Computed values

compound & space group & functional & result \\
\hline
Y3SnC & Pm-3m & r2SCAN meta-GGA & 1D u$_{rms}$(Y) at 298 K 0.082 angstrom; 1D u$_{rms}$(Sn) at 298 K 0.085 angstrom; 1D u$_{rms}$(C) at 298 K 0.073 angstrom \\
Sc$_{2}$Ba$_{3}$S$_{6}$ & I4/mmm & r2SCAN+rVV10 & 1D u$_{rms}$(Ba) at 298 K 0.107 angstrom; 1D u$_{rms}$(Sc) at 298 K 0.087 angstrom; 1D u$_{rms}$(S) at 298 K 0.117 angstrom \\
Ba2PtSe & R-3m & r2SCAN+rVV10 & 1D u$_{rms}$(Ba) at 298 K 0.111 angstrom; 1D u$_{rms}$(Pt) at 298 K 0.125 angstrom; 1D u$_{rms}$(Se) at 298 K 0.111 angstrom \\
Pd$_{2}$La$_{2}$O$_{7}$ & Fd$\bar{3}$m & r2SCAN meta-GGA & 1D u$_{rms}$(La) at 298 K 0.078 angstrom; 1D u$_{rms}$(Pd) at 298 K 0.053 angstrom; 1D u$_{rms}$(O) at 298 K 0.077 angstrom \\